At the HSE06@PBE level, a sheet of WSSe shows a calculated maximum bandgap in the neighbourhood of the Fermi energy of 2.293 eV and a calculated highest occupied to lowest unoccupied eigenvalue gap of 2.293 eV. At the PBEsol+D3(BJ) level, a (110)-oriented rock-salt MgO surface (13.5 Å film) shows a valence band maximum below the vacuum level of 4.71 eV. In experiments on MgO (Fm-3m), the ionisation energy is 6.7 eV (MIES).